First-principles data

Task: estimate the r²SCAN+U+rVV10 result for H1 Mn1 O2 (Pmn21, No. 31).
Answer: volumetric mass density 4.35 g cm⁻³ and ΔE vs. competing phases -26 meV per atom
When H1 Mn1 O2 (manganite (γ), P21/c) is measured, the density is 4.3 g/cm³.

Q: What does r2SCAN give for GdCmO3 (P-3m1, No. 164)?
A: The enthalpy of formation is -3.59 eV/atom.

Q: What does r2SCAN give for B1 Cs1 O2 (R-3c, No. 167)?
A: The magnetization M is 0.00 μB per atom.

Task: estimate the r2SCAN result for Ag2 Sc4 Sn2 Zn1 (P-3m1, No. 164) (nonmagnetic calculation).
Answer: enthalpy of formation -0.37 eV/atom

Q: What does r2SCAN give for Co1 O4 Rh1 (P2/m, No. 10)?
A: The enthalpy of formation is -1.02 eV/atom.

Task: estimate the r²SCAN, static, by perturbation theory result for Al1 I3 O9 (P63, No. 173).
Answer: static powder SHG coefficient 11.25 pm/V and largest zero-frequency second-harmonic coefficient d for co-polarized fields 13.44 pm/V

Task: estimate the r²SCAN+rVV10 result for Br3 I2 Ta1 (C2/m, No. 12).
Answer: bulk modulus B0 12 GPa

Task: estimate the r²SCAN+D4 result for Ti2 Zn1 (R3m, No. 160).
Answer: enthalpy of formation -0.01 eV/atom

Q: What does r2SCAN give for Ni4 Si7 Y4 (Cmcm, No. 63)?
A: The theoretical E_gap is 0.00 eV.

Q: What does r²SCAN+U+rVV10 give for VO (P-6m2)?
A: The enthalpy of formation is -2.11 eV/atom.
Experimentally, VO (Fm-3m) has a formation enthalpy of -418.4 kJ/mol (298 K).

Q: What does r²SCAN+rVV10 give for Br6 Pb1 Sn2 (R-3, No. 148)?
A: The average volume per atom is 35.5 Å³/atom.

Task: estimate the r²SCAN+rVV10 result for K1 Ni1 O2 (Pmmn, No. 59).
Answer: enthalpy of formation -1.24 eV/atom